First-principles data

| formula | symmetry | system | theory | mean α_L (300–1200 K) from MD with a DFT-corrected interatomic potential [10⁻⁶/K] | α_max − α_min among the a, b and c axes (300 K to 1200 K, MD, DFT-corrected potential) [10⁻⁶/K] | magnitude of the mean CLTE, 300 K to 1200 K [10⁻⁶/K] |
|---|---|---|---|---|---|---|
| LiGaSi2O6 | Ibam | temperature: 1200 | PET-MAD corrected by r²SCAN | 2.6 | 5.5 | 2.6 |